Computed values

compound & case & functional & remark & optical effective mass of the conduction electrons [m_e] & bare plasma frequency ω$_p$ [eV] \\
\hline
bismuth-doped germanium (Fd-3m) with a substitutional dopant concentration of 3.4×10²⁰ cm⁻³ (0.781 at.%) & periodic neutral impurities, r2SCAN lattice of the undoped host, spin-orbit coupling neglected, conduction band minimum taken at the L point & LAK on r²SCAN geometries & the same calculation in HSE06 missed its lab check; the mass is rough, as the band is strongly mixed; the sampled k-points may miss some valleys & 0.167 & 1.68 \\
ZnO (P63mc) with B on 6.25% of the Zn sites (2.6×10²¹ cm⁻³) & periodic array of neutral dopants, at the undoped r2SCAN lattice, no spin-orbit coupling & LAK on r²SCAN geometries & the same calculation in HSE06 missed its lab check; the mass is rough, as the band is strongly mixed & 0.694 & 2.29 \\